Simulation summary

Cu2CoIrS4 (Pm); SevenNet-0 (machine-learned potential); enthalpy of formation -0.26 eV per atom
YAlCO (R-3m), (11-20) face, 8.6 Å film; HSE; ionisation energy 3.59 eV